Calculated properties

formula; symmetry; method; result
CdS2O4As2F12; Fdd2, No. 43; hybrid DFT (HSE06); "calculated smallest direct gap 5.08 eV; calculated band gap in the presence of spin-orbit coupling 5.08 eV"
LaNbO6Te; P-1, No. 2; hybrid DFT (HSE06); "calculated smallest direct gap 4.89 eV; calculated band gap in the presence of spin-orbit coupling 4.81 eV; calculated smallest direct gap including spin–orbit coupling (SOC) 4.86 eV"
Ni3Li2AsO8; R-3, No. 148; hybrid DFT (HSE06); calculated smallest direct gap 2.60 eV
tin vanadium oxide SnV2O6; C2/m, No. 12; hybrid DFT (HSE06); calculated smallest direct gap 1.71 eV
potassium palladium hydride K3PdH3; P4_2/mnm, No. 136; DFT (r2SCAN); calculated smallest direct gap 2.07 eV
CmBr2Cl; Pm, No. 6; hybrid DFT (HSE06); "calculated smallest direct gap 4.64 eV; calculated band gap in the presence of spin-orbit coupling 4.28 eV"
RbBaBiO4; I4mm; hybrid DFT (HSE06); "calculated smallest direct gap 2.86 eV; calculated band gap in the presence of spin-orbit coupling 2.46 eV; calculated smallest direct gap including spin–orbit coupling (SOC) 2.86 eV"
lithium calcium cobalt hydride LiCaCoH6; F-43m, No. 216; hybrid DFT (HSE06); "calculated smallest direct gap 4.50 eV; calculated band gap in the presence of spin-orbit coupling 4.45 eV"
K5PdO2I; P4/mmm; hybrid DFT (HSE06); "calculated smallest direct gap 1.71 eV; calculated band gap in the presence of spin-orbit coupling 1.55 eV; calculated smallest direct gap including spin–orbit coupling (SOC) 1.67 eV"
lithium osmium hydride Li4OsH6; R-3c, No. 167; hybrid DFT (HSE06); "calculated smallest direct gap 4.01 eV; calculated band gap in the presence of spin-orbit coupling 3.70 eV; calculated smallest direct gap including spin–orbit coupling (SOC) 3.70 eV"
Sb3NS3; P6_3/m, No. 176; hybrid DFT (HSE06); "calculated smallest direct gap 1.32 eV; calculated band gap in the presence of spin-orbit coupling 1.25 eV; calculated smallest direct gap including spin–orbit coupling (SOC) 1.29 eV"
ZnSb2Te; R3m; hybrid DFT (HSE06); "calculated smallest direct gap 0.49 eV; calculated band gap in the presence of spin-orbit coupling 0.10 eV; calculated smallest direct gap including spin–orbit coupling (SOC) 0.22 eV"